Simulation summary

Compound  Case  Functional  Remark  Solute segregation energy at the fracture surface, lowest-energy site of both surfaces, relative to a substitutional site in bulk Mo (negative means attraction to the surface) [eV]
P at the Σ19 (116)[1-10] STGB in bcc Mo  Γ = 1/0.61 atoms/nm²  r2SCAN meta-GGA  not checked against measurements  -3.38